DFT results

- nitrogen on oxygen's site with extra fluorine near the interface of amorphous SiO$_2$ on amorphous InGaZnO$_4$, model 2, within non-crystalline InGaZnO$_4$, 3.5 Å from interface no. 1: TASK (remark: one site in one model; one charge is only metastable; the glass itself may hold the carrier; includes a wider rearrangement of the stack; an unsure charge correction; the same calculation in HSE06 missed its lab check) E$_t$ − E$_v$ (+6/+4), a-InGaZnO$_4$ -0.22 eV